DFT results

Calculations on an F atom (in F6W; bonded to W, and to Zn of the surface; one of 3 alike) of reacted WF6 (split into F5W (on O and Zn) and F (on Zn)) on fluorinated wurtzite ZnO(10-10) slab, 11.9 F per nm² (areal coverage of 0.75 per square nanometer) with HSE06 ΔSCF on r2SCAN+rVV10 geometries (remark: its lab check passed, but had no case like this; the surface is metastable, as it has a lower form; other products may be lower) yield a F 1s core-level binding energy (CLBE, from the surface's pre-adsorption vacuum level, aligned to one measured peak) of 692.22 eV.
Calculations on an F atom (bonded to W; one of 6 alike) of intact adsorbed WF6 on a-Si3N4 terminated by F (4.3 nm⁻²) and NH (4.3 nm⁻²) (areal coverage of 0.86 per square nanometer) with PBEsol ΔSCF on r2SCAN+rVV10 geometries (remark: its lab check passed, but had no case like this; one small patch, and a learned potential made the glass; the surface is metastable, as it has a lower form; at best metastable, as a reacted form is lower; less sure, as electrons probably drifted into a level that the hole pulls down) yield a F 1s core-level binding energy (CLBE, from the surface's pre-adsorption vacuum level, aligned to one measured peak) of 690.39 eV.
Calculations on an F atom (bonded to Ge of the surface; F-surface Ge 1.74 Å) of reacted ClF3 (split into ClF (with no bond to the surface) and 2 × F (on Ge)) on Ge(100)-(2×1) with every dimer capped by one OH and one H, the OH groups aligned on one side of the row (areal coverage of 0.78 per square nanometer) with r2SCAN ΔSCF on r2SCAN+rVV10 geometries (remark: other products may be lower) yield a F 1s core-level binding energy (CLBE, from the surface's pre-adsorption vacuum level, aligned to one measured peak) of 688.83 eV.
With r2SCAN ΔSCF on r2SCAN+rVV10 geometries, we obtain for a surface F atom (bonded to 2 Al; level with the adsorbate-free surface's top heavy atom) beside reacted SiHCl3 (split into Cl2HSi (on O) and Cl (on Al)) on Al2O3 (amorphous, 7.2 surface F per nm²) (areal coverage of 0.90 per square nanometer) (remark: its lab check passed, but had no case like this; one small patch, and a learned potential made the glass; the surface is metastable, as it has a lower form; other products may be lower) a F 1s core-level binding energy (CLBE, from the surface's pre-adsorption vacuum level, aligned to one measured peak) of 692.54 eV.